Computed values

Compound; Case; Theory; Remark; Initial-state contribution to the Zn 1s binding energy shift from the average over Zn atoms in the defect-free film [eV]; Zn 1s binding energy shift in the initial-state approximation, relative to the same atom without the defect [eV]
non-crystalline In-Zn oxide of metal composition In:Zn = 5:1; "Zn atom (bonded to 5 O; 3.89 Å from the defect) at interstitial H (charge -1; as H on metal; nearest metals In at 1.9 Å, In at 2.0 Å, In at 2.7 Å, In at 2.9 Å and In at 3.4 Å)"; r2SCAN; "not checked against measurements; a learned potential made the glass; usually not the lowest form at this charge; includes a lasting rearrangement of the glass; without the cell's charged background, about 0.2 eV higher per unit of positive charge; with the core hole its sign may differ"; -0.18; -0.07